Calculated properties

Formula & Symmetry & System & Method & Remark & Result \\
\hline
trigonal Hf2TiSnC4 (hafnium titanium tin carbide) & No. 156 & - & DFT-r2SCAN & doubtful: two programs disagree under PBEsol & directionally averaged hole effective mass (harmonic mean) 1.478 m_0 \\
tetragonal Cs2TeCl4I2 & No. 139 & at 1.5 GPa & DFT-PBEsol & - & calculated min. direct gap 1.673 eV \\
trigonal HfPt3S8 (hafnium platinum sulfide) & No. 164 & -1.5% biaxial strain in the (0001) plane & MACE-MPA-0+D3(BJ) (machine-learned potential) & without LO-TO splitting & highest phonon wavenumber at q = 0 (without LO–TO splitting) 341 cm⁻¹ \\
monoclinic InAlSiS & No. 9 & - & DFT-PBEsol & doubtful & ε_s 15 \\
MgTiAuZn & F-43m & on the lattice of MgZrAuZn & DFT-r2SCAN & without LO-TO splitting & highest phonon wavenumber at q = 0 (without LO–TO splitting) 229 cm⁻¹ \\
hexagonal GeS2 & No. 186 & on the lattice of TiS2 & r2SCAN+D3(BJ) & without LO-TO splitting & highest phonon wavenumber at q = 0 (without LO–TO splitting) 417 cm⁻¹ \\
hexagonal La3CuSnSe7 (lanthanum copper tin selenide) & No. 173 & -1.2% biaxial strain in the (0001) plane & DFT-r2SCAN & - & lowest q = 0 optical phonon frequency ν_opt (minus sign if imaginary) 35.45 cm⁻¹; ε_∞ (isotropic average) 7.942; mean long-wavelength refractive index 2.818 \\
hexagonal intermetallic NbRuZn & No. 194 & - & MACE-MPA-0 (machine-learned potential) & doubtful: the cell is unstable against strain in DFT & elastic tensor component C11 230.1 GPa; elastic tensor component C12 242.2 GPa; elastic tensor component C13 109.3 GPa; elastic tensor component C33 370.5 GPa; elastic tensor component C44 11.75 GPa \\
monoclinic MgGeN2O8 & No. 12 & - & DFT-r2SCAN & - & density 3.732 g/cc; average distance from each atom to its closest neighbor 1.470 Å; length of lattice vector a 7.462 Å; unit-cell parameter b 4.858 Å; lattice parameter c 6.209 Å; lattice parameter β (conventional cell) 90.41 deg \\
KCdBiCl6 & P312 & - & r2SCAN+SOC & - & atomic volume 32 Å³ per atom \\
ZnIn2SnP4 & I-42m & - & DFT (LDA) & - & bulk modulus K 74 GPa \\
orthorhombic ordered Al0.25In0.25Ga0.5As0.75Sb0.25 & No. 38 & +4.5% biaxial strain in the (001) plane, other dimensions held & DFT-PBEsol & - & lowest q = 0 optical phonon frequency ν_opt (minus sign if imaginary) 39.78 cm⁻¹ \\
cubic NaMgSb (sodium magnesium antimonide) & No. 216 & - & DFT-PBEsol & - & bulk modulus K 34 GPa \\
tetragonal intermetallic LaY4 & No. 87 & - & rev-vdW-DF2 & - & atomic volume 33 Å³ per atom \\
trigonal CdSbAs & No. 156 & - & optB86b-vdW & - & atomic volume 25 Å³ per atom \\
orthorhombic ordered Ge0.75Si0.25 & No. 51 & -3% biaxial strain in the (010) plane & Tersoff (force field) & - & lowest q = 0 optical phonon frequency ν_opt (minus sign if imaginary) 101.0 cm⁻¹ \\
rhombohedral Al3B2NAs4 & No. 160 & on the lattice of Ga3B2NAs4 & DFT-r2SCAN & - & lowest q = 0 optical phonon frequency ν_opt (minus sign if imaginary) 63.91 cm⁻¹ \\
BaHN & I4mm & - & DFT-PBEsol & without LO-TO splitting & highest phonon wavenumber at q = 0 (without LO–TO splitting) 3228 cm⁻¹ \\
rhombohedral FePtO3 (iron platinum oxide) & No. 148 & - & DFT-HSE06 & not the ground state & net magnetic moment μ 0.0 Bohr magnetons per atom \\
tetragonal intermetallic YAg2Zn2 & No. 139 & - & SG4 & - & DOS near E_F (about ±0.2 eV) 0.528 states/eV per atom \\
trigonal Ba3Au2Zn2As4 (barium gold zinc arsenide) & No. 164 & +3% uniaxial strain along [1-100] & BEEF-vdW & without LO-TO splitting & highest phonon wavenumber at q = 0 (without LO–TO splitting) 192 cm⁻¹ \\
cubic CsRbTe (cesium rubidium telluride) & No. 216 & - & DFT-PBEsol & - & ν_H 0.326; aggregate compressional wave velocity V_P 2.257 km/s; S-wave velocity of the polycrystalline material 1.147 km/s; Debye temperature (elastic) 101.6 K \\
orthorhombic NdSeF & No. 67 & on the lattice of NdTeF & DFT-PBEsol & - & calculated band gap 0.3 eV \\
B2 PdAl & Pm-3m & +3.38% shear strain between [110] and [001] & SCAN & - & DOS near E_F (about ±0.2 eV) 0.297 states/eV per atom; Fermi velocity averaged over the Fermi surface 10.86 10⁵ m/s; total energy per atom referenced to zero strain 4.795 meV atom⁻¹; tangential stress 3.326 GPa \\